We ran DD-r²SCAN on the hydrogen–oxygen complex (H_{i}–O_{i}) in zinc-blende Si0.5Ge0.5 (ordered alloy, total magnetic moment 1 μB for q = 0 and 0 μB for q = -1) (remark: one charge is never the lowest (negative U); from an extrapolated curve; such barriers missed their lab check, and real ones can be far lower) and found that its non-radiative electron-capture barrier by Marcus theory, starting from charge state 0 is 0.04 eV, its classical barrier for hole capture at charge state -1 (configuration-coordinate diagram) is 0.01 eV and its non-radiative hole-capture barrier by Marcus theory, starting from charge state -1 is 0.00 eV.

We ran r²SCAN+rVV10 on the ligand transfer O* + TiF4 → O-TiF3* + F*, which hands F to a top Zr atom (originally bonded to 6 O) on clean (-111)-oriented slab of monoclinic ZrO2 (simulation cell with a 1.33 nm² cross-section parallel to the surface) (remark: not checked against measurements) and found that its binding energy of the reactant on the surface before reaction (negative if bound) is -2.97 eV and its E(product) − E(separated reactants) is -2.78 eV.

When the surface reaction WO2Cl2_ad → WOCl2_ad + O_ad on Si-terminated WSi2(112) (tetragonal phase) in the presence of 5.6 coadsorbed I per nm² (1.24 nm² of surface per periodic cell) is calculated with rev-vdW-DF2 (remark: the surface itself rearranges; counts from the reactant's rearranged layer; the top may be too high, as its layer is in a higher form than the reactant's; may include a further rebuilding of the surface), the TS W···O distance (bond cleavage) is 2.85 Å, the modulus of the imaginary harmonic frequency of the transition structure on a rigid slab is 176 1/cm, the total net Bader charge of the adsorbed species in the TS geometry is -3.09 e and the ΔZPE‡ (forward) is -0.03 eV.

When interstitial O at the dislocation whose line lies at 60° to its 1/2⟨110⟩ Burgers vector in Al (aluminum) (space group Fm-3m) (Burgers vector b = 1/2⟨110⟩, ξ = ⟨110⟩, glide on (111), linear defect density of 1 per 8.5 Å) is calculated with PBEsol, the bulk value of the shortest O bond length is 1.88 Å and the Löwdin charge of O in the bulk is -0.74 e.

We ran HISS on an O-vacancy defect near the HfO2(100) (orthorhombic)/SiO2 (amorphous) interface (0.6 Å into the amorphous SiO2 from interface 1, total charge +1, reaction: H in the O vacancy → the vacancy + H on a nearby anion) (remark: one path at one site in one model; not checked against measurements) and found that its forward activation energy is 2.52 eV, its Ea,rev is 0.52 eV and its reaction energy is 2.00 eV.

When CH3CH(CH2)CH3* on Al-terminated Ni2Al3(10-11) is calculated with RPBE//rev-vdW-DF2 (remark: the same calculation in rev-vdW-DF2 missed its lab check), the ΔEf [CH4(g)/H2(g) reference] is 2.69 eV.

We ran r²SCAN+rVV10 with HSE06 band edges on a zirconium atom occupying a germanium lattice site (Zr_{Ge}) in ordered GeSe0.25S0.75 (space group P-1) (ordered alloy, 2i site coordinated by 2 S and 1 Se, mean distance 2.48 Å) (remark: less sure for a partly filled d or f shell) and found that its (2+/+) level relative to the valence band maximum is 0.64 eV, its (2+/+) level's depth below the conduction band minimum is 0.98 eV, its (+/0) level relative to the valence band maximum is 1.24 eV and its donor ionization energy (+/0) is 0.38 eV.

When the aluminum–magnesium complex (Al_{Ga}–Mg_{Ga}) in β-gallium oxide (space group C2/m) (charge +1, spin 1, on the Ga site with 6 O at a mean 2.00 Å and the Ga site with 6 O at a mean 2.00 Å, about C1 symmetry, nucleus: Ga with 4 O at 1.81 to 1.92 Å, 1.92 Å from the atom with the most spin) is calculated with HSE06 (remark: the isotropic part lacks core polarization), the gallium-69 hyperfine parameter along the principal axis of weakest coupling is -36.7 MHz, the intermediate-magnitude principal value of the ⁶⁹Ga hyperfine tensor is -39.0 MHz and the ⁶⁹Ga principal hyperfine coupling constant (largest in magnitude) is -40.8 MHz.

We ran rev-vdW-DF2 on Al-terminated RuAl(100) with 13.0 O per nm² preadsorbed plus a further adsorbed O atom (1.07 nm² of surface per periodic cell) (remark: the surface itself rearranges; the layer rearranges into a lower form than its reference; may include a further rebuilding of the surface) and found that its net Bader charge of the adsorbate is -1.61 e, its ΔWF on adsorption is -0.10 eV and its largest harmonic frequency of the adsorbed species is 712 1/cm.

When a Zn atom (bonded to 4 O; to 5 O without the defect; 2.10 Å from the defect) at an O vacancy (charge 0; the missing O was bonded to 1 In and 3 Zn; nearest metals In at 1.7 Å, Zn at 1.8 Å, Zn at 2.1 Å, Zn at 2.5 Å and In at 3.3 Å) in indium zinc oxide (amorphous, 1 In per 3 Zn) is calculated with LAK on r²SCAN geometries (remark: such values missed their lab check; a learned potential made the glass; it may ionize in a larger cell), the C_Q (e²qQ/h) of ⁶⁷Zn is -20.0 MHz.

When gaseous RuH2(PF3)3 (name: dihydridotris(trifluorophosphine)ruthenium) is calculated with binary-encounter-Bethe (BEB) theory on G0W0 levels//ωB97X-D3(BJ) (remark: not checked against measurements), the maximum total electron ionization cross section σ_max is 24.2 Å² and the electron energy at which the ionization cross section peaks is 100 eV.

We ran HSE06 (partly with r²SCAN force constants) + T-matrix and Boltzmann transport on B on O's site in wurtzite BeO (space group P63mc) (charge -3, no free-carrier scattering, 1e20 defects/cm³, 300 K, relaxation-time approximation) (remark: the same calculation in r2SCAN missed its lab check on dopants that give free carriers; the defect's scattering is probably a little low) and found that its frequency at which the cumulative κL reaches 50% of its total is 5.6 THz and its phonon mean free path at 50% cumulative thermal conductivity is 110 nm.

When a shorted metal-ferroelectric-metal structure of Pca2_1 Hf0.5Zr0.5O2(001) with W(110) as top and bottom electrodes (8 cation planes thick, ordered alloy, bcc W strained to fit the film, abrupt single-domain model, polarization counted from cubic fluorite, with Sr in place of all the outermost cations and 1 O removed for each outermost cation at its top interface) is calculated with TASK on r²SCAN+rVV10 geometries (remark: not checked against measurements), the difference in average electron barrier height of the two interfaces (polarization up minus down) is 0.70 eV.

We ran PBEsol on the band of the Si-O stretch of O bonded to Al and Si (mixed with the Al-O stretch of O bonded to Al and Si; one mode per cell) at the reacting site after the step O-H* + SiMe3(NMe2) → O-SiMe3* + HNMe2 on saturated AlN(10-10) with one Al–OH bond per topmost Al and one N–H bond per topmost N (cell covering 0.9 square nanometres) (remark: the product may have lower forms) and found that its mean internuclear distance r of the bonds taking part in the stretch is 1.654 Å.

We ran r²SCAN on r²SCAN+rVV10 geometries on reacted CH2 (inserted into a surface Ge-Ge bond) on bare Ge(100), with buckled dimers (p(2×2)) (coverage 0.78 per nm²) (remark: other products may be lower) and found that its adsorbate-induced vacuum level shift relative to the adsorbate-free surface is -0.18 eV.

We ran optB88-vdW//rev-vdW-DF2 on the dissociation of adsorbed CH3CH2OH into adsorbed CH2CH2OH and H on CH2CHCH2-precovered Mo(110) (2.7 CH2CHCH2 per nm²) (1.12 nm² of surface per periodic cell) (remark: the same calculation in rev-vdW-DF2 missed its lab check on clean surfaces' barriers; any barrier to entering the layer is left out) and found that its TS energy vs. gas-phase reactant is 0.00 eV.

When a Si atom (in C4H10O2Si; bonded to 2 O, and to 2 O of the surface) of the adsorbed product of the step O-H* + O-Si(OEt)3* → (O)2Si(OEt)2* + EtOH (earlier: Si(OEt)4 binds at O-H and loses OEt as EtOH) on hydroxylated α-Al2O3(0001), with 15.3 bridging OH per nm² (coverage 0.73 per nm²) is calculated with r²SCAN ΔSCF on r²SCAN+rVV10 geometries (remark: not checked against measurements; the product may have lower forms), the core-level Si 2p3/2 binding-energy shift (relative to Si bonded to 4 O in gaseous Si(OEt)4) is -1.08 eV, the initial-state part of the Si 2p3/2 shift (relative to Si bonded to 4 O in gaseous Si(OEt)4) is -0.21 eV and the final-state (screening) part of the Si 2p3/2 shift (relative to Si bonded to 4 O in gaseous Si(OEt)4) is -0.87 eV.

We ran RPBE-D3//r²SCAN+rVV10 on adsorption of RuO4 on bare hexagonal La2O3(0001) (non-dissociative adsorption, θ = 0.83 nm⁻²) (remark: not checked against measurements) and found that its ΔE_ads (negative means binding) is -0.69 eV.

We ran ωB97X-D3(BJ) on the ScCl3 + SiF4 → ScCl2F + SiClF3 ligand-exchange transition state in the gas phase (singlet reaction channel) and found that its magnitude of the imaginary wavenumber is 87 1/cm and its total Hirshfeld charge of the reactant 1 fragment is 0.11 e.

We ran PBEsol ΔSCF on r²SCAN+rVV10 geometries on a Si atom (bonded to 2 H and 2 N) of intact adsorbed SiH2(NMe2)2 on Ir(111)-(2×2)-O (θ = 1/4, fcc sites) (coverage = 0.98/nm2) (remark: not checked against measurements; at best metastable, as a reacted form is lower) and found that its core-level Si 2p3/2 binding-energy shift (relative to Si bonded to 2 H and 2 N in gaseous SiH2(NMe2)2, after adding the adsorbate-free surface's work function) is 0.29 eV.

When interstitial carbon close to the interface of nitridated SiO2 on the polar faces of 4H-SiC (0.6 Å into the amorphous SiO2 from interface 2, the C face, (000-1), of 4H-SiC against nitrided SiO2, bonded to 1 C + 1 O at charge +2, bonded to 1 C + 1 O + 1 Si at charge -2) is calculated with HSE06 (remark: one site in one model; includes a wider rearrangement of the stack; this method missed its lab check; includes rebonding), the ΔQ (+2/0) is 7.0 amu^½ Å.

When In_4 on clean W-terminated WC(0001) (most stable 3D or vertical isomer) is calculated with r²SCAN+rVV10, the shortest In-In internuclear distance in the cluster is 3.01 Å, the nearest-neighbor distance to a surface W atom is 2.80 Å, the Q_Bader of the cluster is 0.01 e, the cluster-projected net spin moment, Hirshfeld scheme is 0.4 μB and the energy to detach the cluster from the support with its shape held frozen (positive if bound) is 7.67 eV.

When oxygen in-diffusion at Ru(10-11) (10.6 at./nm² of adsorbed O (7 per simulation cell), surface-to-subsurface migration of the weakest-bound atom between its most stable sites, final depth up to 2.15 Å, others as surface spectators) is calculated with RPBE + harmonic transition-state theory on rescaled rev-vdW-DF2 geometries and vibrations (remark: not checked against measurements), the decimal logarithm of the rate constant k in reciprocal seconds at 200 °C is -14.4, the decimal logarithm of the rate constant k in reciprocal seconds at 300 °C is -9.7 and the decimal logarithm of the rate constant k in reciprocal seconds at 400 °C is -6.4.

When an O atom (bonded to 3 Al at 1.78 to 1.93 Å; 2.3 Å from the defect's centre; 4.6 Å into the amorphous Al2O3 from the other interface) at an O vacancy (charge 0; 5.4 Å into the amorphous Al2O3 from the interface) in a stack of amorphous Al2O3 on β-Ga2O3(-201) is calculated with r²SCAN ΔSCF on HSE06 geometries (remark: atoms' shifts narrowly missed their lab check; one small model of the interface; the glass has partly ordered; includes this model's interface dipole), the core-level O 1s binding-energy shift relative to the mean line inside the β-Ga2O3 without the defect is -0.52 eV.

When the tungsten–vacancy complex (W_{Hf}–V_{O}) in ordered Hf0.5Zr0.5O2 (space group Pc) (polar orthorhombic phase, Hf and Zr in alternate (001) planes, charge 0, spin 1, on the O site with 2 Hf and 2 Zr at a mean 2.19 Å, about C1 symmetry, nucleus: W with 6 O at 2.07 to 2.17 Å, part of the defect and with the most spin) is calculated with HSE06 (remark: transition-metal guests' couplings missed their lab check; the orbital term is left out, and may be large; the isotropic part lacks core polarization; in a test radical the isotropic part was over 25% off the all-electron value), the b(¹⁸³W) (hyperfine tensor with A∥ = a + 2b) is 7.24 MHz.

We ran rev-vdW-DF2 on the reaction AlH(CH3)2* → AlH(CH3)* + CH3* on Al-terminated θ-CuAl2(001) precovered with 2.2 hfac per nm² (1.83 nm² cell, hfac: hexafluoroacetylacetonate) (remark: this method missed its lab check on clean surfaces' barriers; the layer rearranges into a lower form than its reference; the surface itself rearranges; counts from the reactant's rearranged layer; the search may have missed a lower arrangement of the layer) and found that its transition-state energy relative to the separately adsorbed products is 0.60 eV.

We ran r²SCAN on HSE06 geometries on a chromium atom occupying a silicon lattice site (Cr_{Si}) in 3C-silicon carbide (space group F-43m) (3C polytype, charge +1, spin 1/2, about D2d symmetry, nucleus: C with 1 Cr at 1.90 Å and 3 Si at 1.90 to 1.92 Å, 1.9 Å from the atom with the most spin, mean of 4 alike) (remark: in a test radical the isotropic part was over 25% off the all-electron value) and found that its isotropic HFCC for ¹³C is -25.0 MHz and its ¹³C anisotropic hyperfine parameter b (A∥ = a + 2b) is 2.20 MHz.

When a carbon atom occupying a lanthanum lattice site (C_{La}) in rhombohedral perovskite lanthanum aluminate is calculated with r2SCAN, the unpaired-spin count for q = +1 is 0.0, the unpaired-spin count for q = -1 is 0.0, the unpaired-spin count for q = -2 is 1, the unpaired-spin count for q = -3 is 0.0 and the μ_C in the PAW sphere at defect charge state q = -2 is 0.42 μB.

When a surface W atom (bonded to 10 W, and to Ti and I of the adsorbate; level with the adsorbate-free surface's top heavy atom; one of 4 alike) beside reacted TiI4 (split into I3Ti (on W) and I (on W)) on pristine W(110) (coverage = 0.88/nm2) is calculated with PBEsol ΔSCF on r²SCAN+rVV10 geometries (remark: its lab check passed, but had no case like this; other products may be lower), the EB(W 4f7/2) (EF = 0, calibrated to one experimental line) is 31.12 eV and the W 4f7/2 binding energy shift relative to the substrate peak is -0.27 eV.

We ran r2SCAN on Mn-doped InAs (F-43m, 5.6×10²⁰ cm⁻³, 3.12% of In sites substituted) (non-SOC calculation, ordered array of charge-neutral dopants, undoped r2SCAN+rVV10 cell parameters) (remark: the same calculation in HSE06 missed its lab check) and found that its Burstein–Moss shift ΔEBM (undoped host, rigid bands, same hole concentration) is 0.396 eV, its optical hole mass with EF shifted rigidly in the undoped host bands to give the same hole count is 0.473 m_0 and its unscreened Drude plasma frequency of the pure host with equivalent rigid-band hole doping is 1.27 eV.

We ran rev-vdW-DF2//r²SCAN+rVV10 on the etch reaction NiCl2(s) + 2 Hacnac(g) → Ni(acnac)2(g) + 2 HCl(g) (acnac = 4-iminopent-2-en-2-olate) of NiCl2(s) (space group R-3m) (remark: only r2SCAN+rVV10 has a lab check's verdict) and found that its overall ΔE per removed atom is 0.77 eV.

We ran RPBE//rev-vdW-DF2 on the reaction 3/2 [RhCl(CO)2]2(g) + 8 SiH2I2(g) → Rh3Si4(s) + 4 SiI4(g) + 6 CO(g) + 13/2 H2(g) + 3 HCl(g) (remark: this method missed its lab check, putting depositions too far uphill) and found that its electronic energy change of the reaction, ΔE is 0.81 eV, its Gibbs reaction energy at 200 °C, all gases at 1 bar each is -4.98 eV, its Gibbs reaction energy at 300 °C, all gases at 1 bar each is -6.06 eV and its Gibbs reaction energy at 400 °C, all gases at 1 bar each is -7.14 eV.